Computed values

Task: estimate the r²SCAN result for Pd₂Rh₅Fe (I4/mmm).
Answer: interband ε2 at 3 eV 14 and interband ε2 at 5 eV 4.4

Q: What does r²SCAN give for Sc₆SbAs₂Se₃ (C2/m)?
A: The interband ε2 at 0.5 eV is 34, the interband ε2 at 0.75 eV is 8.2, the interband ε2 at 1 eV is 5.1, the interband ε2 at 1.25 eV is 3.8, the interband ε2 at 1.5 eV is 4.8 and the interband ε2 at 2 eV is 6.5.

Task: estimate the r²SCAN result for Ir₃Fe (Pm3̄m).
Answer: interband ε2 at 3 eV 17 and interband ε2 at 5 eV 8.1

Task: estimate the r²SCAN result for FeCoRhGa (F-43m).
Answer: interband ε2 at 3 eV 19 and interband ε2 at 5 eV 8.1

Task: estimate the r²SCAN result for Nb3V2Mo3 (Immm).
Answer: interband ε2 at 0.5 eV 103, interband ε2 at 0.75 eV 65, interband ε2 at 1 eV 50, interband ε2 at 1.25 eV 39, interband ε2 at 1.5 eV 33 and interband ε2 at 2 eV 27

Task: estimate the r²SCAN result for MoWTa (I4mm).
Answer: interband ε2 at 0.5 eV 35, interband ε2 at 0.75 eV 35, interband ε2 at 1 eV 41, interband ε2 at 1.25 eV 35, interband ε2 at 1.5 eV 29 and interband ε2 at 2 eV 23

Q: What does r²SCAN give for BiGa₃Pd₄Sr₂ (P4̄m2)?
A: The interband ε2 at 0.5 eV is 93, the interband ε2 at 0.75 eV is 59, the interband ε2 at 1 eV is 37, the interband ε2 at 1.25 eV is 31, the interband ε2 at 1.5 eV is 25 and the interband ε2 at 2 eV is 9.5.

Q: What does r²SCAN give for Zn₂AuCaSi (I4mm)?
A: The interband ε2 at 3 eV is 17 and the interband ε2 at 5 eV is 6.3.

Q: What does r²SCAN give for ordered Zr₀.₅Ti₀.₅In (P4/mmm)?
A: The interband ε2 at 3 eV is 15 and the interband ε2 at 5 eV is 12.

Q: What does r²SCAN give for Ga₂ZnRuLa (P4/mmm)?
A: The interband ε2 at 0.5 eV is 6.5, the interband ε2 at 0.75 eV is 11, the interband ε2 at 1 eV is 14, the interband ε2 at 1.25 eV is 14, the interband ε2 at 1.5 eV is 13 and the interband ε2 at 2 eV is 13.

Task: estimate the r²SCAN result for HfNi5Ge (P4/mmm).
Answer: interband ε2 at 3 eV 15 and interband ε2 at 5 eV 11

Task: estimate the r²SCAN result for CuPdLaP₂ (I4̄m2).
Answer: interband ε2 at 3 eV 13 and interband ε2 at 5 eV 7.9

Q: What does r²SCAN give for Fe₃Mn₂Ge (I4₁/amd)?
A: The interband ε2 at 0.5 eV is 64, the interband ε2 at 0.75 eV is 57, the interband ε2 at 1 eV is 40, the interband ε2 at 1.25 eV is 38, the interband ε2 at 1.5 eV is 38 and the interband ε2 at 2 eV is 29.

Task: estimate the r²SCAN result for Ni₆ScGe₄ (P6̄m2).
Answer: interband ε2 at 0.5 eV 60, interband ε2 at 0.75 eV 47, interband ε2 at 1 eV 27, interband ε2 at 1.25 eV 26, interband ε2 at 1.5 eV 23 and interband ε2 at 2 eV 21

Task: estimate the r²SCAN result for Sr3InTi2O9 (P-3m1).
Answer: interband ε2 at 3 eV 0.05 and interband ε2 at 5 eV 4.8

Task: estimate the r²SCAN result for La3ZnAl2 (P4/mmm).
Answer: interband ε2 at 0.5 eV 35, interband ε2 at 0.75 eV 22, interband ε2 at 1 eV 33, interband ε2 at 1.25 eV 41, interband ε2 at 1.5 eV 37 and interband ε2 at 2 eV 23